We ran MACE-MPA-0 (machine-learned potential) on FeHfScGe2 (space group C2/m, #12) and found that its formation enthalpy is -0.63 eV/atom. We ran PBEsol on Pb3SeTe2 (space group Cmmm, #65) (under 2 GPa) and found that its average DOS within approximately ±0.2 eV of the Fermi level is 0.565 states/eV per atom. We ran PBEsol on ZnMgCo4Sc2 (space group Amm2, #38) and found that its cell volume per atom is 13.2 A^3/atom. We ran HSE06 on Al4ZnAs4S (space group R3m, #160) (-3.6% isotropic strain within the (0001) plane) and found that its conduction-band effective mass is 0.32 m₀. When MoHf4Si3C8 (space group P3m1, #156) is calculated with PET-OMat-S (machine-learned potential), the bulk modulus K is 163 GPa. We ran MACE-MPA-0 (machine-learned potential) on Li4K2SbAs (space group Pmm2, #25) (+2.25% biaxial strain parallel to (001), zero out-of-plane strain) and found that its E_strain is 4.711 meV/atom and its average in-plane stress (tensile positive) is 1.246 GPa. When RhFe3Si4 (space group R3, #146) is calculated with HSE06 (remark: doubtful), the bulk modulus K is 171 GPa. We ran HSEsol on Pd4Co3Fe8Mn (space group P4mm, #99) and found that its average DOS within approximately ±0.4 eV of the Fermi level is 0.312 states/eV per atom, its spin polarization around the Fermi energy is -41.85 % and its max. atomic spin moment ms is 3.437 Bohr magnetons. When LaRbS2 (space group R-3m, #166) is calculated with rMGGAC, the conduction-band effective mass is 0.67 m₀. We ran PBEsol on CuCr3 (space group Cmmm, #65) and found that its cell volume per atom is 11.2 A^3/atom. We ran PBEsol+DMFT on B2 CoGa (space group Pm-3m) (+1.2% uniaxial strain along [001]) and found that its long-time d-shell moment in the paramagnet (maximum over sites) is 0.214 Bohr magnetons, its instantaneous d-shell moment (maximum over sites) is 1.373 Bohr magnetons and its ratio of the quasiparticle effective mass to the band mass is 1.522. When Sc3CoCu2 (space group P4/mmm) is calculated with TM (remark: doubtful: it includes the strain energy of another functional's geometry), the formation enthalpy is -0.24 eV/atom. When Sn4Y6CdMg (space group P4/mmm, #123) is calculated with LDA, the theoretical energy gap is 0.00 eV. We ran optB86b-vdW on MnRb2I6 (space group Fm-3m, #225) and found that its max. atomic spin moment ms is 3.284 Bohr magnetons. When SnTi2Ca2O8 (space group C2/m, #12) (+3% [001] uniaxial strain, lateral dimensions fixed) is calculated with r²SCAN, the theoretical direct band gap is 3.484 eV. We ran HSE06 on PdCaSe2O6 (space group C2/c, #15) and found that its Ca-site bond length averaged over the 8 nearest neighbours is 2.541 angstrom. When PtSnTi2S8 (space group P2/m, #10) (+0.5% isotropic strain within the (001) plane) is calculated with HSE06+D3(BJ), the theoretical direct band gap is 1.194 eV. We ran r²SCAN on Hg5Se3Te2 (space group Imm2, #44) and found that its lattice parameter along the a axis is 4.497 angstrom, its b-axis length is 22.46 angstrom, its c lattice constant is 6.324 angstrom, its ρ_calc is 7.775 g/cm³, its ⟨dNN⟩ is 2.707 angstrom and its shortest Hg–X distance (X in the first shell) is 2.671 angstrom. We ran PBEsol on Ca2Rh3Zn (space group R-3m) and found that its average DOS within approximately ±0.2 eV of the Fermi level is 0.897 states/eV per atom. When Fe3Pd (space group Immm) is calculated with MACE-MPA-0 (machine-learned potential), the modulus of rigidity (Hill average) is 62.99 GPa, the Hill Young's modulus EH is 167.7 GPa, the Poisson's ratio (Voigt–Reuss–Hill average) is 0.332, the longitudinal wave speed cL in a polycrystal is 5.341 km s⁻¹, the vt (polycrystal) is 2.682 km s⁻¹ and the elastic Debye temperature θD is 381.0 K. When SnZrNi2O6 (space group R3, #146) (ferromagnetic) is calculated with HSE06 (remark: doubtful: it includes the strain energy of another functional's geometry), the formation enthalpy is -2.18 eV/atom. When HgMg2Se3 (space group C2/m, #12) is calculated with r²SCAN, the ρ_calc is 6.184 g/cm³, the ⟨dNN⟩ is 2.770 angstrom, the lattice parameter along the a axis is 20.50 angstrom, the b-axis length is 3.931 angstrom, the c lattice constant is 6.861 angstrom and the lattice angle β of the conventional cell is 109.3 °. We ran PBEsol on TiCa3N3 (space group Cmcm, #63) and found that its cell volume per atom is 16.2 A^3/atom. When OsCsBr6 (space group R-3m, #166) (under 1 GPa) is calculated with r²SCAN, the max. atomic spin moment ms is 2.071 Bohr magnetons.